[HSEsol] InSbSe [Pnma]: net magnetization = 0.0 μ_B/atom
[DFT-r2SCAN] Ga3Hf10Sb3(11-22) [P-62m]: surface energy σ = 1.6 J m-2